Calculated properties

Within r2SCAN, GdZnPO (R-3m) is found to have a largest atomic spin magnetic moment of 6.917 μB.
Within r2SCAN, Y2CdZnAs2O2 (No. 115) is found to have an electron effective mass of 1.22 m_0.
A neutral carbon vacancy in ZrTiCSe (No. 186) (32-atom cell) was studied in PBEsol, where its electronic DOS in a window of about ±0.4 eV centered on the Fermi energy equals 0.410 states/eV per atom.
A (001)-cut slab of intermetallic LaPd4Sn6 (about 10 Å thick (on the ordered crystal's own axes), with Pb for the outermost Sn) was studied in HSE06, where its computed bandgap equals 0.00 eV.